DFT results

At the HSE06@PBE level, CdZnS2 (space group P-4m2) shows a computed Eg of 2.64 eV.
According to SevenNet-0 (machine-learned potential), CdHg5Se6 (space group P1) has a volume of 28.8 A^3/atom.
According to DFT-LDA, ScAlO3 (space group R3c) has a hole effective mass (harmonic mean over directions) of 1.096 m_0.
At the PBE+D3(BJ) level, ZrSSe (space group P3m1) (under uniaxial strain of -1.2% in the [11-20] direction) shows a computed minimum direct energy gap of 1.097 eV.
According to DFT (PBEsol), Si2GeSn (space group Pmm2) has a volume of 23.8 A^3/atom.
According to MACE-MPA-0 (machine-learned potential), Nb2Cd3P4 (space group P-43m) has a VRH shear modulus G of 23.37 GPa, a Young's modulus (Voigt–Reuss–Hill average) of 64.06 GPa, an elastic stiffness coefficient c11 of 121.3 GPa, an elastic stiffness coefficient c12 of 63.31 GPa, an elastic stiffness coefficient c44 of 20.23 GPa and a Poisson's ratio (Voigt–Reuss–Hill average) of 0.371.
According to MACE-MPA-0 (machine-learned potential), BaSrZr2O6 (space group R3m) has a volume of 15.1 A^3/atom.
According to PET-OMat-S (machine-learned potential), B2 LiAu has a volume of 15.2 A^3/atom.
According to PET-MAD-S 1.6 (machine-learned potential), Ga2AlN3 (space group Cc) (ε_biax = -1% in the (001) plane) has a volume of 10.9 A^3/atom.
According to RPBE, V3Rh (space group Pm-3n) (remark: doubtful) has a density of states within about 0.2 eV of the Fermi energy of 0.779 states/eV per atom.
At the PBE+D3(BJ) level, In2TeSe (space group Cm) (under uniaxial strain of -2.4% in the [100] direction) shows a conduction-band effective mass of 0.07 m_0.
At the DFT (PBE) level, ZrSi5N8 (space group I-4) (remark: doubtful) shows a conduction-band effective mass of 0.44 m_0.
At the PBEsol0 level, TiSiC2 (space group P3m1) shows a computed Eg of 2.12 eV.
At the rev-vdW-DF2 level, CdPb5S6 (space group Cmm2) (on the lattice of CdSn5S6) (remark: doubtful: the gap is so narrow that the bands may be crossed or inverted) shows a computed minimum direct energy gap of 0.461 eV.
According to PET-OMAD-S+D3(BJ) (machine-learned potential), In2Ga5P7 (space group R3m) (under uniaxial strain of +1.5% in the [1-100] direction) has an E(ε) − E(0) of 1.627 meV atom⁻¹ and an axial stress under uniaxial loading (tensile positive) of 1.600 GPa.
At the PET-OMat-S+D3(BJ) (machine-learned potential) level, Cs2TiF6 (space group P-3m1) (+1.2% uniaxial strain along [1-100]) shows an E(ε) − E(0) of 0.250 meV atom⁻¹ and an axial stress under uniaxial loading (tensile positive) of 0.363 GPa.